Computed values

r2SCAN + T-matrix and Boltzmann transport run on α-alumina (space group R-3c), aluminum-site bismuth, +2 charge state, 1 × 10²⁰ defects per cm³, excluding scattering by free carriers, isotropic average (remark: this method missed its lab check on dopants that give free carriers; the defect's scattering is probably a little low; may not be converged in the phonon mesh) finished: phonon thermal conductivity degradation (T = 300 K) = 37 %, excess thermal resistivity at 300 K = 15 m K/kW
PBEsol (partly with r2SCAN force constants) + T-matrix and Boltzmann transport run on zinc-blende GeSi (space group F-43m), interstitial N, ordered model, charge +1, no free-carrier scattering, 1e20 defects/cm³ (remark: the same calculation in r2SCAN missed its lab check on dopants that give free carriers; rough, as its electronic state depends on the k-points; the real, disordered material conducts heat much less well; rough, as an atom is too loosely held to be harmonic; the force constants are rough) finished: phonon thermal conductivity degradation (T = 300 K) = 68 %, excess thermal resistivity at 300 K = 19 m K/kW
r2SCAN + T-matrix and Boltzmann transport run on α-gallium(III) oxide, La(Ga) defect, neutral, La relaxed off the site, 1e20 defects/cm³, averaged over directions (remark: this method missed its lab check; the change in the bonds probably reaches beyond the atoms calculated) finished: phonon thermal conductivity degradation (T = 300 K) = 18 %, excess thermal resistivity at 300 K = 13 m K/kW
PBEsol (partly with r2SCAN force constants) + T-matrix and Boltzmann transport run on 3C-SiC (space group F-43m), Co on Si's site, neutral, 1 unpaired electron, 1e20 defects/cm³ (remark: the same calculation in r2SCAN missed its lab check; leaves out scattering by the defect's spin or reorientation; rough, as its spin state depends on the k-points; rough, as an atom is too loosely held to be harmonic) finished: phonon thermal conductivity degradation (T = 300 K) = 82 %, excess thermal resistivity at 300 K = 9.3 m K/kW